compound & space group & system & method & remark & result & lab value \\
\hline
ZnHg2S2Se & No. 156 & - & PBE & - & computed occupied-unoccupied gap 0.000 eV & - \\
Si2CGe & No. 160 & N_C (site 2 of 2), 1 out of 8 & PBEsol & - & energy of substitution -0.24 eV & - \\
CuZrSiAs & No. 129 & (100) surface, slab thickness = 7.3 Å & r2SCAN & - & mean density of states in a window of roughly ±0.2 eV centred on EF 0.476 states/eV per atom & - \\
Th4O4Se3S & No. 107 & - & PBEsol & doubtful & average electronic part of the relative permittivity 8.359; isotropically averaged refractive index n(λ → ∞) 2.891 & - \\
ordered Ge0.4Si0.6 & No. 12 & (100) surface, hydrogen-terminated film, 11.4 Å thick & HSE06@PBE & - & E_vac − E_CBM 3.31 eV & - \\
Nb2Ta3TiC3 & No. 8 & neutral V_Ta (site 3 of 3), 27-site supercell, all Δμ = 0 relative to the elemental phases & LDA & doubtful: it includes the strain energy of another functional's geometry & E_form 5.45 eV & - \\
Ti3Sr2BaO9 & No. 164 & F_O (site 2 of 2), 1 out of 18 & HSE06 & doubtful: the moment doesn't fit the electron count, so bands are partly filled on this k-mesh & computed largest energy gap near the Fermi level 3.130 eV; computed occupied-unoccupied gap 0.000 eV; total spin moment per cell 0.500 μ_B; largest local spin magnetic moment μ_spin 0.125 μ_B & - \\
Ta & Im-3m & - & PBEsol & - & unit-cell parameter a 3.283 Å & a = 3.3 Å (bcc, 298 K) \\
La4Sb3 & I-43d & Bi substituting for Sb, 1 in 12 & PET-MAD-S 1.6 (machine-learned potential) & - & energy of substitution 0.45 eV & - \\
NbZrTiHfO8 & No. 3 & - & PBE & - & net magnetic moment μ 0.06 μB/atom & - \\
rubidium hexaiodostannate(IV) (Rb2SnI6) & No. 225 & - & PBEsol & - & density 4.635 g/cm^3; mean nearest-neighbor separation 3.129 Å; unit-cell parameter a 11.46 Å; average bond length from Rb to its 12 closest atoms 4.053 Å & a = 11.6 Å (K2PtCl6 type) \\
B2Al3P4As & No. 160 & neutral B_Al (site 3 of 3), 40-site supercell, all Δμ = 0 relative to the elemental phases & LDA & doubtful: it includes the strain energy of another functional's geometry & E_form 1.04 eV & - \\
willemite-II trisilicon tetranitride & No. 220 & C_N, 1 out of 16 & PBE+D3 & doubtful: it includes the strain energy of another functional's geometry & energy of substitution 2.98 eV & - \\
ordered GaSe0.75S0.25 & - & Cd_Ga (site 4 of 4) in a sheet, 1 out of 16 & SCAN & doubtful: it includes the strain energy of another functional's geometry & energy of substitution 1.26 eV & - \\
CoMgO2 & No. 31 & (100) surface, slab thickness = 4.9 Å & PBE0 & not the ground state & largest local spin magnetic moment μ_spin 2.478 μ_B & - \\
Ga3P2As & No. 8 & (010) surface, slab thickness = 17.5 Å & PBE+D3(BJ) & - & ionization energy 5.15 eV & - \\